Compound  System  Theory  Remark  ²⁹Si Fermi contact term [MHz]  Silicon-29 dipolar hyperfine coupling constant (A∥ − A_iso)/2 [MHz]
diamond cubic Si  Te_Si–Au_Si complex, charge +1, spin 1, about C3v symmetry, nucleus: Si with 4 Si at 2.34 to 2.36 Å, 5.79 Å from the atom with the most spin, mean of 3 alike  DFT-HSE06  the ground state is unsure; the isotropic part lacks core polarization  -5.82  -1.49
4H-SiC  Mg_Si–F_C complex, 4H polytype, charge 0, spin 1/2, on the hexagonal site of C and the quasi-cubic site of Si, about C1 symmetry, nucleus: Si with 4 C at 1.88 to 1.89 Å, 2.92 Å from the atom with the most spin  r2SCAN on HSE06 geometries  this charge is never the stable one; the isotropic part lacks core polarization  -37.3  -2.56